Within r²SCAN, Ge6Se5 (space group C2/m) is found to have a density of 5.526 g/cm³, a mean distance to the nearest neighbour of 2.639 Å, a lattice constant a of 6.550 Å, a lattice constant b of 12.39 Å, a lattice constant c of 6.679 Å and a β of the conventional cell of 112.9 °.